Calculated properties

revTPSS predicts that a neutral Ni vacancy in NiTi2 (Fm-3m) (24-atom cell) has a density of states within about 0.4 eV of the Fermi energy of 1.591 states/eV per atom.

r²SCAN predicts that a neutral vacant Sn site (Va_Sn) in ordered Sn0.25Ge0.75 (R3m, No. 160) (supercell size: 28 atoms) has a density of states within about 0.4 eV of the Fermi energy of 0.227 states/eV per atom.

PBEsol gives a Zn-on-Au substitution (Zn_Au) in intermetallic W2AuAl5 (P4/mmm, No. 123) (1 in every 4 substituted) a density of states within about 0.4 eV of the Fermi energy of 0.270 states/eV per atom.

PBEsol predicts that a Mn-on-Co substitution (Mn_Co) in cobalt nickel silicide (CoNi2Si6) (Immm, No. 71) (1 in every 4 substituted) has a density of states within about 0.4 eV of the Fermi energy of 0.208 states/eV per atom.

PBEsol predicts that Mo3NiB3 (Cmcm) has a density of states within about 0.4 eV of the Fermi energy of 0.386 states/eV per atom.

r²SCAN predicts that La substituting for Y in FeB-type YNi (Pnma) (1 in 16) has a density of states within about 0.4 eV of the Fermi energy of 0.712 states/eV per atom.

LDA predicts that Al substituting for Si (next to 4 Si) in Si4Ge3Sn (P3m1) (6.25% Al) has a density of states within about 0.4 eV of the Fermi energy of 0.093 states/eV per atom.

LAK predicts that intermetallic Ag5CuSn6 (R-3, No. 148) has a density of states within about 0.4 eV of the Fermi energy of 0.353 states/eV per atom.

r²SCAN+D3(BJ) predicts that a neutral vacant Te site (Va_Te) (next to 1 Bi and 2 Sb) in BiSb3Te6 (Cm, No. 8) (supercell size: 30 atoms) (remark: doubtful: the average over energy may be far from the value at the Fermi level itself, and can even change the other way) has a density of states within about 0.4 eV of the Fermi energy of 0.136 states/eV per atom.

PBE gives iron cobalt boride (FeCoB) (Fmmm, No. 69) a density of states within about 0.4 eV of the Fermi energy of 0.861 states/eV per atom, a spin polarization ratio near the Fermi energy of -27.42 % and a max. atomic spin moment ms of 1.820 Bohr magnetons.

PBE predicts that In substituting for Sn (3-fold site) in Sn4As3 (R-3m) (1 in 16) (remark: doubtful: the average over energy may be far from the value at the Fermi level itself, and can even change the other way) has a density of states within about 0.4 eV of the Fermi energy of 0.369 states/eV per atom.

PBEsol gives a sheet of TiSnS2TeSe a density of states within about 0.4 eV of the Fermi energy of 0.334 states/eV per atom.